Compound; Space group; Case; Theory; Remark; Result
BaNdGaO4; P212121, #19; Nd vacancy; r²SCAN with HSE06 band edges; -; "unpaired electron count excluding 4f shells at charge +3 0.00; unpaired electron count excluding 4f shells at charge +2 1; unpaired electron count excluding 4f shells at charge +1 0.00; unpaired electron count excluding 4f shells at charge 0 1; unpaired electron count excluding 4f shells at charge -1 0.00; unpaired electron count excluding 4f shells at charge -2 1"
Cu2HgSnSeS3; Cm, #8; interstitial H atom; r²SCAN with HSE06 band edges; -; "(1+/0) defect level above the top of the valence band 0.61 eV; (1+/0) defect level below the bottom of the conduction band 0.01 eV"
PdCrTe4; P2/m, #10; -; r²SCAN+rVV10; -; calculated single-layer band gap 0.00 eV
2H-MoS2; -; defect pair of a Re-for-Mo substitution and an O-for-S substitution; DFT-r2SCAN; -; "ΔE relative to the closest pair (lowest found, q = +1, d = 3.98 Å) -0.18 eV; ΔE relative to the closest pair (lowest found, q = +1, d = 4.61 Å) -0.20 eV; ΔE relative to the closest pair (lowest found, q = +1, d = 5.08 Å) -0.17 eV"
Al2O3; R-3c, #167; Cu_i diffusion, corundum, +1 charge state; DFT-HSE06; -; barrier to migration along the (0 0 1) plane 1.86 eV
inverse spinel Mg2SnO4; Imma; Mg and Sn on each other's sites, charge: 0; DFT-r2SCAN; -; E_f (close antisite pair) 0.68 eV
MnSn2F6; P-3m1; -; r²SCAN+U+rVV10; -; μ_Mn 4.28 Bohr magnetons
Pt2Si3 (0001); P63/mmc, #194; top layer half a layer of Si, then Pt; DFT-r2SCAN; -; surface formation energy 1.32 J/m²
luzonite-type In3GaAs4; P-43m; As on Ga's site; r²SCAN+rVV10 with HSE06 band edges; -; "(2+/1+) defect level above the top of the valence band 0.21 eV; (2+/1+) defect level below the bottom of the conduction band 0.37 eV; (1+/0) defect level above the top of the valence band 0.55 eV; (1+/0) defect level below the bottom of the conduction band 0.03 eV"
TaRu7; P-6m2, #187; Mn as a dilute alloying solute; DFT-r2SCAN; it replaces Ta; "enthalpy of solution at saturation 0.38 eV; solute misfit volume -4.7 Å³ per solute atom; solute magnetic moment 3.0 Bohr magnetons"
hexagonal tungsten bronze-type AlF3; -; interstitial H atom, at the allowed chemical potentials that minimize its formation energy; r²SCAN with HSE06 band edges; -; energy of defect formation with the Fermi level at the gap centre 2.08 eV
KNH2 (111); P21/m, #11; top layer H, then N; r²SCAN+rVV10; -; "surface LUMO depth below the bulk conduction band minimum 0.41 eV; direction-averaged surface stress (tensile positive) 0.1 N/m"
ordered YGe0.25Si0.75 (001); Pmm2, #25; top layer Y, then Si, Si, Y, Y and Ge; DFT-r2SCAN; -; work function 2.29 eV
LaPt2B; P6222, #180; neutral B vacancy, B-rich chemical potentials; DFT-r2SCAN; -; "formation energy without structural relaxation 1.51 eV; change in net magnetic moment 0.0 Bohr magnetons"
SrIrSi2 (110); Cmcm, #63; top layer Sr, then Si; DFT-r2SCAN; -; direction-averaged surface stress (tensile positive) 0.8 N/m
MgScGaO4; Imma, #74; Zr-for-Sc substitution; r²SCAN with HSE06 band edges; further charges may be stable; "unpaired-electron count n_unp at a net charge of +1 0.00; unpaired-electron count n_unp at a net charge of 0 1"
BaSi2O5; Pnma; interstitial H, in the growth that favours it most; r²SCAN with HSE06 band edges; -; "defect formation energy of the +1 charge state for EF at the valence band edge -2.25 eV; defect formation energy of the 0 charge state for EF at the valence band edge 3.08 eV; defect formation energy of the -1 charge state for EF at the valence band edge 6.54 eV"
LuNbxTa1−xO4 (x = 0.35); C2/c, #15; configurationally random alloy; DFT-HSE06; -; "calculated Eg^SOC 5.28 eV; calculated minimum direct band gap 5.50 eV; calculated bowing parameter b of the energy gap 1.19 eV"
La2ZrS5 (100); Pnma, #62; top layer ZrS, then 2 S, from the bulk band edges; DFT-HSE06; -; E_vac − E_VBM 5.89 eV
Sr6Sc2Al4O15; C2, #5; Zr-for-Sc substitution; r²SCAN with HSE06 band edges; -; "unpaired-electron count n_unp at a net charge of +1 0.00; unpaired-electron count n_unp at a net charge of 0 1; unpaired-electron count n_unp at a net charge of -1 0.00"
Zn2Ge3O8 (100); P4332, #212; top layer half a layer of Zn, then Ge3O8, 2 Zn, Ge3O8, 2 Zn, Ge3O8 and 2 Zn; DFT-r2SCAN; -; "energy of filled surface states above the top of the valence band 0.73 eV; direction-averaged surface stress (tensile positive) 0.9 N/m"
CsNdTe2 (10-11); R-3m, #166; top layer half a layer of Cs, then Te, from the bulk band edges; r²SCAN+rVV10; 4f levels left out; E_vac − E_VBM 4.20 eV
SrCaYRuO6; Pc; (010) surface, ending in O over O and Sr, from the bulk band edges; DFT-HSE06; -; electron affinity 3.56 eV
Ag2Ga2Te3Se; C2; (110) surface, ending in Ag over Te, from the bulk band edges; DFT-HSE06; -; electron affinity 4.17 eV